First-principles data

Formula, System, Method, Remark, Result
(101) surface of α-cristobalite SiO2 at a coverage of 4.9 NH2 nm⁻², "reaction N-H* + Hf(MeCp)2Me(OMe) → N-Hf(MeCp)2(OMe)* + CH4 (Hf(MeCp)2Me(OMe) = methoxo(methyl)bis(methylcyclopentadienyl)hafnium), 1.63 nm² cell", ωB97M-V//r2SCAN+rVV10, "r2SCAN+rVV10 missed its lab check on barriers; the slab has a lower form; the surface is metastable, as it has a lower form", activation energy E_a referenced to the adsorbed state 1.50 eV; TS energy relative to separated reactants 0.45 eV
clean W(110) surface, "reaction C11H26NSi* + H2O → C11H27NOSi + H* at a full inhibitor layer of (dimethylamino)dimethyl(octyl)silane (bound by SiMe2(nOct)(NMe2) → SiC11H26N* + CH3*; 1.3 per nm²), 1.48 nm² cell", optB88-vdW//r2SCAN+rVV10, r2SCAN+rVV10 missed its lab check on layers' densities and losses; crowded by its periodic images; the adsorbed and transition states count from slightly different forms of the surface; the reference surface relaxed to a lower form, activation energy E_a referenced to the adsorbed state 1.36 eV
non-crystalline Al2O3 with 7.2 surface OH groups per square nanometer, "reaction O-H* + MoO2(acac)2 → O-MoO2(acac)* + Hacac (MoO2(acac)2 = bis(acetylacetonato)dioxomolybdenum) at a full inhibitor layer of acetic acid (bound by AcOH + OH* → C2H3O2* + H2O; 5.4 per nm²), 1.11 nm² cell", optB88-vdW//r2SCAN+rVV10, "not checked against measurements; crowded by its periodic images; one patch of a glass that a learned potential made; the inhibitors move aside, over an unknown barrier; the reference layer relaxed to a lower form; the slab has a lower form", activation energy E_a referenced to the adsorbed state 2.62 eV
"β-Si3N4(0001) with 6.0 OH and 6.0 NH per nm², carrying the product of O-H* + Ru(EtCp)(NC4H4) → O-Ru(EtCp)* + pyrrole", "reaction Ru(EtCp)* + H2 → RuH(EtCp)* + H* (with that H on an atom that held the fragment), 1.50 nm² cell", ωB97M-V//r2SCAN+rVV10, not checked against measurements; the slab has a lower form, activation energy E_a referenced to the adsorbed state 1.09 eV; TS energy relative to separated reactants 0.51 eV; adsorbed-product state energy with respect to the isolated reactants -0.21 eV
amorphous HfO2 with 6.7 F per nm², "reaction F* + MoO2Cl2 → MoO2FCl2* (bound by one of its O in the place of that F), 1.19 nm² cell", optB88-vdW//r2SCAN+rVV10, r2SCAN+rVV10 missed its lab check on barriers; a lower path may exist; includes a rearrangement of the surface; one patch of a glass that a learned potential made; the slab has a lower form, activation energy E_a referenced to the adsorbed state 1.11 eV
Ru(0001) at full monolayer H* coverage on fcc sites, "reaction HfCp(NMe2)3 → Hf(C5H5)(NMe2)2* + NMe2* (HfCp(NMe2)3 = (cyclopentadienyl)tris(dimethylamido)hafnium), 1.01 nm² cell", optB88-vdW//r2SCAN+rVV10, "r2SCAN+rVV10 missed its lab check on barriers; a lower, reacted state exists; an approximate top, which may be no true saddle; crowded by its periodic images", activation energy E_a referenced to the adsorbed state 1.54 eV
"TiN (100), bare", "reaction MoCl5 → MoCl4* + Cl* at a full inhibitor layer of octylphosphonic acid (bound by OctPO3H2 → PC8H18O3* + ½ H2; 5.0 per nm²), 1.78 nm² cell", optB88-vdW//r2SCAN+rVV10, "not checked against measurements; an unconfirmed saddle; the adsorbed precursor is ionized, so this holds only at about one per cell", activation energy E_a referenced to the adsorbed state 1.16 eV
"amorphous MoO3 with an OH density of 4.1 nm⁻², as a model of native Mo oxide", "reaction [C5H4N]H* + MoO2Cl2 → [C5H4N]MoO2Cl* + HCl at a full inhibitor layer of pyridine (bound by pyridine → C5H4N* + H*; 2.0 per nm²), 1.46 nm² cell", r2SCAN+rVV10, "not checked against measurements; a structure isn't fully relaxed; from a constrained structure, not a true saddle; its electronic state is in doubt; one patch of a glass that a learned potential made", activation energy E_a referenced to the adsorbed state 1.36 eV
clean Cu(111) surface, "reaction Mn(iPr-amd)2 → Mn(iPr-amd)* + iPr-amd* (Mn(iPr-amd)2 = bis(N,N'-diisopropylacetamidinato)manganese), 1.48 nm² cell", r2SCAN+rVV10, "this method missed its lab check on barriers; crowded by its periodic images; from a constrained structure, not a true saddle; the adsorbed molecule has a nearly broken bond", activation energy E_a referenced to the adsorbed state 0.15 eV
bare W-terminated WC(0001), "reaction [C6H5N]H* + Hf(NMe2)4 → [C6H5N]Hf(NMe2)3* + HNMe2 (Hf(NMe2)4 = tetrakis(dimethylamido)hafnium) at a full inhibitor layer of aniline (bound by aniline → C6H6N* + ½ H2; 3.4 per nm²), 0.88 nm² cell", optB88-vdW//r2SCAN+rVV10, not checked against measurements; crowded by its periodic images; the layer has a lower form, activation energy E_a referenced to the adsorbed state 0.39 eV
(2×1)-reconstructed Si(100) with each dimer capped by one NH2 and one H (NH2 groups all on the same side of the row), "reaction Si-H* + MoOCl4 → Si-Cl* + MoHOCl3, 1.18 nm² cell", rev-vdW-DF2//r2SCAN+rVV10, r2SCAN+rVV10 missed its lab check on barriers; an electron probably moves on adsorption, activation energy E_a referenced to the adsorbed state 0.85 eV
"amorphous TiO2 with 4.1 OH per nm², carrying the product of O-H* + MoOCl4 → O-MoOCl3* + HCl", "reaction MoOCl3* + H2 → MoHCl3(OH)*, 1.46 nm² cell", r2SCAN+rVV10, not checked against measurements; one patch of a glass that a learned potential made, activation energy E_a referenced to the adsorbed state 1.72 eV; TS energy relative to separated reactants 1.65 eV; adsorbed-product state energy with respect to the isolated reactants 0.58 eV
Co(0001) at full monolayer H* coverage on fcc sites, "reaction Ru(EtCp)2 → Ru(EtCp)* + EtCp* (Ru(EtCp)2 = bis(ethylcyclopentadienyl)ruthenium), 0.84 nm² cell", optB88-vdW//r2SCAN+rVV10, r2SCAN+rVV10 missed its lab check on barriers; a higher saddle may lie on the way; an unconfirmed saddle; crowded by its periodic images, activation energy E_a referenced to the adsorbed state 2.17 eV
"hydroxylated monoclinic ZrO2(-111), with 4.5 bridging OH per nm², carrying the product of O-H* + Ru(cymene)(chd) → O-Ru(cymene)(chd·H)*", "reaction Ru(cymene)(chd·H)* + H2 → RuH(cymene)* + chd·H2, 1.33 nm² cell", rev-vdW-DF2//r2SCAN+rVV10, not checked against measurements; a lower path may exist, activation energy E_a referenced to the adsorbed state 0.81 eV; TS energy relative to separated reactants 0.72 eV
"NiSi(010) without adsorbates, in the Pnma convention that takes b as the shortest axis", "reaction Hf(NMe2)4 → Hf(NMe2)3* + NMe2* (Hf(NMe2)4 = tetrakis(dimethylamido)hafnium) at a full inhibitor layer of butanethiol (bound by BuSH → C4H9S* + H*; 4.4 per nm²), less one molecule per cell,, 1.13 nm² cell", rev-vdW-DF2//r2SCAN+rVV10, "not checked against measurements; crowded by its periodic images; from a constrained structure, not a true saddle; the reference layer relaxed to a lower form; the slab has a lower form", activation energy E_a referenced to the adsorbed state 3.72 eV
"W native oxide, modeled as a-WO3 with 4.1 OH/nm²", "reaction Mo(PhEt)2 → C16H19Mo* + H* (by C-H scission; Mo(PhEt)2 = bis(ethylbenzene)molybdenum), 1.46 nm² cell", r2SCAN+rVV10, this method missed its lab check on barriers; a lower path may exist; an electron probably moves on adsorption; one patch of a glass that a learned potential made; the adsorbed molecule is an ion, activation energy E_a referenced to the adsorbed state 3.68 eV
clean Pt(111) surface, "reaction Ru(acac)2(CO)2 → C12H13O6Ru* + H* (by C-H scission; Ru(acac)2(CO)2 = bis(acetylacetonato)dicarbonylruthenium), 1.67 nm² cell", r2SCAN+rVV10, this method missed its lab check on barriers; the adsorbed molecule has a nearly broken bond, activation energy E_a referenced to the adsorbed state 0.81 eV